Formula	Symmetry	Theory	Lowest optical-branch frequency at the BZ center (negative for an imaginary mode) [cm^-1]
tetragonal TiV$_5$Mo$_2$	I4/mmm	MACE-MPA-0 (machine-learned potential)	163.8